{"compound": "RuRhAl2", "space_group": "Fm-3m", "method": "DFT (PBEsol)", "formation energy from the elements [eV per atom]": -0.9}
{"compound": "GaSF", "space_group": "Pnnm", "system": "sheet, 3 layers", "method": "DFT-LDA", "conduction band minimum below the vacuum level [eV]": 5.4}